{"formula": "Cu transport along the Σ11 (113)/[1-10] symmetric tilt grain boundary in face-centred cubic Rh", "xc": "r2SCAN meta-GGA", "remark": "this method missed its lab check", "E(substitutional Cu) − E(most stable Cu state there) [eV]": 0.00, "energy of the Cu_Rh–V_Rh pair relative to the most stable Cu state there [eV]": 1.53, "energy penalty for Cu as an interstitial or interstitialcy relative to its most stable state there [eV]": 2.64}